Relaxed structures from a DFT study of interstitial H in amorphous In-Sn oxide (In:Sn = 9:1)

They can include metastable forms and reference structures, such as a clean host or a free molecule. Learned potentials proposed many of the starting structures, and made any amorphous part.

A periodic cell (HIn54O93Sn6, charge -1), relaxed in HSE06:
154
Lattice="12.6427 0 0 0 12.6427 0 0 0 12.6427" pbc="T T T"
O 6.046 9.504 0.012
O 1.736 0.006 0.238
O 11.769 10.835 0.226
O 12.374 5.067 0.265
O 3.444 7.633 0.31
O 5.397 4.17 0.405
In 1.323 7.725 0.536
O 10.698 1.384 0.553
O 9.843 3.969 0.604
Sn 3.995 9.53 0.623
In 6.719 11.39 0.839
In 8.738 2.003 1.035
In 10.565 9.394 0.965
O 2.005 9.676 1.017
In 1.898 2.013 1.132
Sn 10.568 5.819 1.126
O 8.67 8.669 1.089
O 5.898 6.818 1.227
O 11.556 7.629 1.233
O 8.444 12.509 1.166
O 4.022 1.367 1.287
O 4.514 11.376 1.31
In 7.123 5.016 1.536
In 0.773 11.248 1.608
O 2.694 3.91 1.651
O 0.014 2.88 1.816
In 4.648 3.239 2.141
O 8.844 5.995 2.231
O 7.369 3.046 2.319
O 1.384 6.821 2.327
In 0.898 4.773 2.402
O 10.089 10.316 2.795
O 7.183 10.648 2.814
In 3.628 0.08 2.896
O 4.178 8.963 2.869
O 12.175 12.303 2.863
O 9.638 1.489 3.027
O 11.529 5.508 2.959
O 0.229 9.54 3.013
In 11.736 1.609 3.143
O 1.909 1.354 3.17
In 5.123 7.077 3.151
O 5.529 4.992 3.274
In 8.587 8.88 3.267
In 8.866 12.047 3.259
In 12.187 7.576 3.465
O 2.287 11.191 3.607
In 2.217 9.081 3.699
O 4.485 2.062 3.904
O 7.207 0.603 3.978
O 6.688 8.164 3.957
Sn 8.148 2.339 4.14
O 10.172 7.678 4.074
In 5.641 10.148 4.073
In 9.613 5.764 4.21
O 1.525 4.391 4.388
In 11.772 10.89 4.36
O 9.469 3.795 4.504
O 4.621 11.936 4.613
In 2.634 2.682 4.685
O 1.306 7.481 4.794
O 10.033 11.822 5.021
O 11.895 2.269 5.119
O 4.39 6.85 5.234
In 5.648 1.016 5.393
In 5.826 4.871 5.384
O 8.585 9.446 5.38
O 6.778 2.974 5.491
In 2.475 5.842 5.507
O 7.78 6.012 5.503
O 11.913 9.076 5.494
In 2.577 11.604 5.732
O 9.075 1.663 5.953
O 3.805 4.23 5.952
O 2.717 9.372 5.985
O 0.452 11.753 6
O 2.269 1.259 6.15
In 7.308 8.055 6.08
O 5.724 9.655 6.115
Sn 10.397 3.168 6.2
O 10.696 5.22 6.422
In 10.202 9.072 6.634
In 0.234 1.27 6.666
In 0.905 8.475 6.731
O 7.004 0.019 6.859
In 9.231 12.399 6.855
In 4.339 8.232 7.03
O 4.996 1.911 7.233
O 1.249 6.322 7.218
In 8.616 5.493 7.394
O 3.86 11.937 7.376
O 6.299 4.844 7.516
In 5.756 11.148 7.627
O 11.191 0.334 7.664
In 7.335 2.149 7.679
O 11.823 3.034 7.711
O 9.16 7.558 7.658
O 9.008 3.513 7.754
O 6.312 7.675 7.846
In 12.244 5.184 7.876
O 9.456 10.6 7.881
H 1.794 10.712 7.924
In 4.479 3.831 7.961
O 12.02 9.392 8.014
In 12.585 11.456 8.134
In 3.174 1.036 8.252
O 4.007 6.415 8.258
O 1.047 0.642 8.605
O 4.487 9.588 8.69
O 2.789 3.028 8.752
O 8.82 0.941 8.852
O 1.667 8.407 9.007
Sn 6.019 6.181 9.143
In 10.695 1.839 9.216
O 11.488 6.763 9.188
In 2.275 6.459 9.38
O 6.326 1.921 9.527
O 8.099 5.713 9.493
In 2.726 10.436 9.533
O 6.774 11.04 9.475
O 0.81 4.893 9.63
In 9.479 7.338 9.837
In 8.856 10.291 9.78
Sn 12.448 8.847 9.913
O 5.212 4.558 9.992
O 0.577 10.737 10.168
O 2.998 12.508 10.21
In 7.406 0.397 10.397
In 5.699 9.415 10.441
O 10.549 9.102 10.509
O 11.573 0.55 10.625
O 10.742 3.547 10.554
O 7.86 8.601 10.561
In 2.396 3.557 10.709
In 0.979 0.321 10.817
O 5.548 7.272 10.795
In 12.091 5.743 10.968
O 2.834 5.524 11.202
O 8.833 11.715 11.223
In 5.792 2.976 11.27
In 8.902 4.406 11.264
O 0.49 7.594 11.323
O 3.849 10.13 11.318
O 3.865 2.245 11.412
O 0.988 2.396 11.739
O 10.145 6.24 11.672
O 7.85 2.564 11.778
O 6.044 0.029 11.95
In 3.975 0.192 12.098
O 7.543 5.65 12.217
In 10.505 12.304 12.198
In 4.57 6.011 12.255
In 11.7 3.011 12.474
In 7.332 7.728 12.498

A periodic cell (HIn54O93Sn6, charge -1), relaxed in r2SCAN:
154
Lattice="12.6427 0 0 0 12.6427 0 0 0 12.6427" pbc="T T T"
O 12.297 4.973 0.139
O 6.141 9.52 0.083
O 1.651 12.564 0.099
In 10.651 9.172 0.213
O 10.6 1.201 0.311
In 1.294 7.732 0.274
O 5.388 4.102 0.498
In 10.209 11.836 0.53
O 9.78 3.902 0.568
Sn 4.119 9.492 0.664
In 8.744 1.985 0.993
O 8.778 8.595 1.003
In 6.617 11.454 0.981
In 1.872 1.925 1.075
Sn 10.534 5.757 1.064
O 11.516 7.539 1.101
O 5.827 6.805 1.222
In 0.65 11.002 1.173
O 3.917 1.214 1.344
O 2.225 9.639 1.298
O 8.348 12.518 1.289
O 4.551 11.312 1.518
In 7.093 4.975 1.585
O 12.626 2.828 1.727
O 2.674 3.794 1.724
O 1.391 6.839 2.118
In 4.652 3.116 2.161
O 8.829 5.969 2.225
O 7.321 2.96 2.286
In 0.882 4.768 2.284
O 12.101 12.188 2.46
O 10.018 10.483 2.72
O 0.121 9.534 2.812
O 11.54 5.491 2.888
O 4.28 8.888 2.913
O 7.173 10.611 2.887
O 9.683 1.416 2.989
In 3.483 12.623 3.012
In 11.851 1.489 3.086
In 8.663 8.904 3.142
O 1.722 1.295 3.182
In 5.216 7.029 3.221
O 5.619 4.95 3.348
In 12.169 7.561 3.254
In 2.183 9.065 3.372
In 8.778 12.026 3.484
O 2.211 11.1 3.835
O 4.383 1.985 3.911
O 7.139 0.616 3.973
O 10.204 7.734 4.033
O 6.825 8.095 3.981
Sn 8.149 2.342 4.09
In 11.716 10.851 4.134
In 9.632 5.804 4.22
In 5.644 10.103 4.154
O 9.496 3.796 4.34
O 1.458 4.474 4.34
In 2.525 2.711 4.621
O 1.349 7.602 4.65
O 4.582 11.889 4.756
O 12.014 2.238 5.007
O 10.125 11.814 5.125
O 4.471 6.834 5.309
In 5.605 1.033 5.41
In 2.488 5.939 5.399
O 8.576 9.563 5.422
O 6.775 2.962 5.499
In 5.909 4.9 5.482
O 11.896 9.192 5.466
O 7.9 5.963 5.687
O 9.109 1.697 5.815
O 3.747 4.256 5.863
In 2.574 11.486 5.866
Sn 10.483 3.165 6.011
O 2.347 1.219 6.1
O 10.826 5.25 6.147
In 7.385 8.045 6.11
O 5.733 9.594 6.183
O 0.462 11.672 6.222
O 2.733 9.348 6.426
In 0.305 1.25 6.626
In 0.848 8.532 6.629
In 10.225 9.251 6.63
O 6.962 12.619 6.822
In 9.156 12.524 6.875
O 4.925 1.93 7.23
O 1.307 6.489 7.179
In 4.353 8.167 7.171
O 11.101 0.616 7.503
O 11.93 3.118 7.537
In 9.101 5.617 7.505
In 7.184 2.401 7.739
O 9.16 3.536 7.69
O 6.213 4.594 7.67
In 12.406 5.166 7.675
O 9.15 7.782 7.688
In 5.785 11.132 7.67
O 3.704 11.748 7.66
O 6.298 7.497 7.802
In 4.243 3.962 7.888
O 9.922 10.841 8.054
In 3.183 1.066 8.241
O 12.18 9.241 8.174
In 12.152 11.534 8.159
O 3.965 6.305 8.402
O 1.035 0.691 8.544
O 8.693 1.086 8.749
O 2.743 3.026 8.805
O 4.704 9.58 8.811
O 10.938 6.081 8.917
In 10.559 2.089 8.997
Sn 6.069 6.104 9.207
O 2.002 8.694 9.401
O 0.863 4.898 9.508
O 8.11 5.714 9.476
In 2.966 10.593 9.531
O 6.947 11.12 9.502
O 6.208 1.921 9.576
In 2.232 6.593 9.602
In 9.49 7.404 9.846
In 9.015 10.459 9.901
O 0.707 11.023 9.876
Sn 0.098 9.106 10.18
O 3.046 12.635 10.174
O 11.479 0.55 10.254
O 5.201 4.683 10.322
In 7.495 0.528 10.477
O 10.696 3.538 10.547
In 5.877 9.509 10.538
O 8.006 8.734 10.631
O 10.686 9.078 10.574
In 0.959 0.412 10.682
In 2.337 3.591 10.749
H 10.736 0.204 10.794
In 11.911 5.494 10.756
O 5.707 7.349 10.825
O 0.477 7.247 10.951
In 8.817 4.404 11.223
O 9.137 12.018 11.203
In 5.696 2.91 11.354
O 2.74 5.513 11.372
O 4.001 10.458 11.459
O 3.733 2.255 11.579
O 10.073 6.252 11.639
O 0.895 2.352 11.665
O 7.823 2.523 11.73
O 6.068 0.104 12.029
In 3.962 0.096 12.1
O 7.48 5.594 12.243
In 4.62 5.97 12.189
O 0.206 9.538 12.243
In 11.624 2.904 12.464
In 7.342 7.674 12.522
O 3.442 7.733 12.632

A periodic cell (HIn54O93Sn6, charge -1), relaxed in HSE06:
154
Lattice="12.6427 0 0 0 12.6427 0 0 0 12.6427" pbc="T T T"
O 12.28 4.932 0.127
O 6.132 9.519 0.084
O 1.572 12.555 0.088
In 10.624 9.17 0.225
In 1.321 7.758 0.256
O 10.595 1.194 0.383
In 10.162 11.84 0.446
O 5.397 4.098 0.514
O 9.792 3.883 0.551
Sn 4.115 9.518 0.667
In 8.742 1.992 1.008
O 8.756 8.592 1.022
In 6.613 11.44 0.989
In 1.813 1.856 1.094
Sn 10.529 5.726 1.055
O 11.467 7.521 1.082
O 5.82 6.8 1.223
In 0.611 10.999 1.17
O 3.877 1.168 1.31
O 2.225 9.67 1.298
O 8.334 12.516 1.267
O 2.633 3.749 1.61
In 7.081 4.972 1.608
O 4.586 11.283 1.582
O 12.598 2.782 1.727
In 4.577 3.09 2.097
O 1.362 6.809 2.057
In 0.875 4.734 2.221
O 8.841 5.93 2.228
O 7.37 2.977 2.306
O 12.151 12.178 2.537
O 9.984 10.478 2.729
O 0.111 9.518 2.799
O 11.55 5.466 2.859
O 4.265 8.874 2.922
O 7.169 10.619 2.907
O 9.663 1.404 3.01
In 3.492 12.612 3.021
In 11.799 1.477 3.096
O 1.771 1.285 3.191
In 5.216 7.036 3.224
In 12.183 7.528 3.177
In 8.663 8.895 3.16
O 5.622 4.975 3.357
In 2.173 9.087 3.357
In 8.76 12.032 3.471
O 4.404 2.007 3.877
O 2.262 11.079 3.878
O 7.149 0.637 3.99
O 10.241 7.717 4
O 6.815 8.101 3.973
Sn 8.16 2.349 4.107
In 5.623 10.11 4.14
In 11.637 10.805 4.096
In 9.648 5.802 4.212
O 1.53 4.468 4.253
O 9.502 3.8 4.358
In 2.545 2.699 4.621
O 1.346 7.617 4.604
O 4.595 11.911 4.761
O 11.998 2.213 5.022
O 10.087 11.805 5.123
O 4.446 6.84 5.308
In 5.615 1.042 5.409
In 2.479 5.94 5.357
O 8.583 9.493 5.415
O 6.789 2.967 5.517
In 5.909 4.895 5.471
O 11.874 9.254 5.511
O 7.904 5.966 5.688
O 9.128 1.708 5.83
O 3.746 4.267 5.852
In 2.592 11.465 5.894
Sn 10.487 3.177 6.016
O 2.332 1.259 6.117
In 7.353 8.028 6.095
O 10.827 5.248 6.158
O 5.714 9.598 6.171
O 0.516 11.688 6.269
O 2.704 9.334 6.495
In 0.298 1.236 6.644
In 0.827 8.502 6.588
In 10.199 9.224 6.646
O 6.97 12.604 6.819
In 9.171 12.532 6.879
O 1.271 6.465 7.096
O 4.922 1.926 7.223
In 4.341 8.171 7.18
O 11.912 3.12 7.541
In 9.104 5.625 7.508
O 11.122 0.57 7.557
In 7.202 2.417 7.729
O 9.15 3.555 7.681
O 6.179 4.616 7.667
In 12.4 5.169 7.695
O 9.147 7.772 7.713
In 5.789 11.13 7.663
O 3.715 11.762 7.67
O 6.282 7.5 7.788
In 4.234 3.955 7.851
O 9.922 10.816 8.046
In 12.168 11.464 8.112
In 3.166 1.078 8.236
O 12.219 9.198 8.189
O 3.949 6.338 8.429
O 1.051 0.733 8.56
O 8.701 1.101 8.728
O 4.714 9.598 8.823
O 2.795 3.04 8.851
O 10.938 6.075 8.927
In 10.557 2.103 8.993
Sn 6.063 6.121 9.201
O 0.88 4.937 9.507
O 8.098 5.723 9.475
O 2.018 8.718 9.516
O 6.959 11.114 9.493
O 6.26 1.958 9.566
In 2.979 10.595 9.551
In 2.247 6.609 9.654
In 9.489 7.393 9.86
In 9.017 10.446 9.888
O 0.633 11.041 9.874
Sn 0.093 9.109 10.199
O 3.025 12.622 10.176
O 11.479 0.733 10.373
O 5.239 4.733 10.363
In 7.497 0.531 10.455
O 10.686 3.558 10.54
In 5.889 9.522 10.545
O 8.021 8.742 10.644
O 10.686 9.068 10.576
In 0.941 0.42 10.668
H 10.729 0.25 10.77
In 2.383 3.587 10.791
In 11.917 5.49 10.761
O 5.724 7.37 10.82
O 0.473 7.247 10.967
O 9.168 12.048 11.127
In 8.823 4.413 11.238
In 5.744 2.955 11.334
O 2.77 5.511 11.387
O 3.817 2.252 11.536
O 4.016 10.492 11.479
O 10.076 6.237 11.634
O 0.929 2.361 11.67
O 7.829 2.529 11.741
O 6.088 0.056 12.005
In 3.993 0.133 12.052
In 4.642 5.993 12.19
O 7.498 5.599 12.274
O 0.2 9.527 12.255
In 11.62 2.862 12.427
In 7.336 7.674 12.534
O 3.454 7.762 12.633

A periodic cell (In54O93Sn6), relaxed in r2SCAN:
153
Lattice="12.6427 0 0 0 12.6427 0 0 0 12.6427" pbc="T T T"
O 11.83 10.773 0.017
O 6.133 9.511 0.051
O 10.594 1.34 0.229
O 3.516 7.646 0.175
O 1.68 12.59 0.249
O 12.393 5.08 0.262
In 10.588 9.133 0.323
In 10.178 12.023 0.306
O 5.394 4.111 0.445
In 1.415 7.591 0.459
O 9.858 3.989 0.562
Sn 4.07 9.512 0.651
In 6.679 11.465 0.847
In 8.775 2.115 1.01
O 8.829 8.293 0.96
In 1.849 1.982 1.122
Sn 10.555 5.851 1.125
O 2.059 9.58 1.146
O 8.31 0.05 1.249
O 5.898 6.788 1.209
O 11.665 7.605 1.159
O 3.922 1.313 1.334
O 4.522 11.364 1.396
In 0.659 11.143 1.488
O 2.654 3.887 1.637
In 7.106 4.994 1.555
O 12.61 2.88 1.788
O 9.899 10.509 2.072
In 4.606 3.207 2.158
O 7.369 3.029 2.334
O 8.856 5.886 2.274
O 1.474 6.853 2.33
In 0.893 4.789 2.402
O 7.208 10.651 2.788
O 12.088 12.261 2.763
O 4.256 8.948 2.85
In 3.522 0.043 2.966
O 9.73 1.506 2.994
O 11.555 5.572 2.978
In 8.647 8.952 3.032
O 0.148 9.59 2.984
O 1.764 1.358 3.224
In 11.871 1.592 3.215
In 5.196 7.062 3.168
O 5.528 4.959 3.291
In 8.901 12.063 3.268
In 12.163 7.638 3.449
In 2.204 9.023 3.428
O 2.224 11.134 3.715
O 4.424 2.007 3.904
O 6.788 8.185 3.909
O 7.245 0.585 3.999
O 10.114 7.761 3.976
Sn 8.191 2.348 4.123
In 5.684 10.156 4.089
In 9.635 5.795 4.245
O 1.519 4.415 4.396
O 9.522 3.796 4.522
In 12.039 10.971 4.459
In 2.601 2.682 4.736
O 1.4 7.556 4.75
O 4.591 11.909 4.708
O 10.141 11.728 4.946
O 11.999 2.282 5.152
O 4.477 6.827 5.255
In 5.659 1.028 5.369
In 5.835 4.87 5.417
O 11.941 9.016 5.443
O 8.615 9.577 5.381
O 6.778 2.954 5.491
In 2.519 5.873 5.48
O 7.797 6.004 5.521
In 2.608 11.521 5.813
O 9.077 1.648 5.904
O 3.8 4.206 5.972
In 7.377 8.091 6.029
O 5.752 9.657 6.137
O 2.345 1.169 6.155
Sn 10.449 3.125 6.217
O 2.773 9.382 6.235
O 0.479 11.662 6.179
O 10.695 5.244 6.407
In 10.247 9.137 6.6
In 0.306 1.226 6.704
In 0.938 8.487 6.7
In 9.188 12.375 6.748
O 7.001 12.622 6.849
In 4.383 8.202 7.077
O 4.949 1.812 7.242
O 1.292 6.353 7.203
In 8.667 5.482 7.387
O 11.072 0.55 7.463
O 6.321 4.732 7.575
O 9.203 7.614 7.62
In 7.326 2.146 7.712
O 11.888 3.083 7.722
In 5.737 11.148 7.671
O 3.664 11.717 7.68
O 9.056 3.473 7.782
In 12.294 5.195 7.83
O 6.368 7.598 7.787
In 4.473 3.782 7.989
O 12.076 9.45 8.002
O 9.775 10.746 7.997
In 3.145 1.008 8.32
O 4.048 6.368 8.295
In 12.082 11.601 8.419
O 1.024 0.528 8.578
O 2.759 3.016 8.761
O 4.599 9.525 8.781
O 8.785 0.909 8.892
O 1.798 8.469 8.953
Sn 6.049 6.159 9.145
In 10.664 1.849 9.221
O 11.548 6.836 9.158
In 2.303 6.476 9.413
O 6.264 1.915 9.53
O 8.151 5.728 9.47
In 2.859 10.487 9.532
O 6.855 11.095 9.483
O 0.83 4.899 9.613
In 9.518 7.39 9.778
Sn 12.561 8.817 9.849
In 8.941 10.429 9.853
O 0.768 10.692 10.046
O 5.203 4.605 10.115
O 11.502 0.167 10.229
O 2.94 12.549 10.256
In 7.473 0.482 10.512
O 10.774 3.579 10.523
O 7.963 8.661 10.533
In 5.812 9.484 10.5
O 10.666 9.111 10.642
In 2.335 3.54 10.726
O 5.652 7.302 10.81
In 0.857 0.226 10.85
In 12.076 5.709 10.936
In 8.897 4.402 11.196
O 0.587 7.54 11.241
In 5.75 2.925 11.309
O 2.781 5.518 11.265
O 3.94 10.286 11.395
O 3.793 2.251 11.481
O 8.74 11.633 11.472
O 10.146 6.276 11.64
O 0.905 2.316 11.697
O 7.856 2.538 11.719
O 6.002 0.13 11.983
In 3.917 0.146 12.125
O 7.505 5.554 12.189
In 4.613 5.938 12.195
In 7.307 7.644 12.411
In 11.685 3.017 12.479
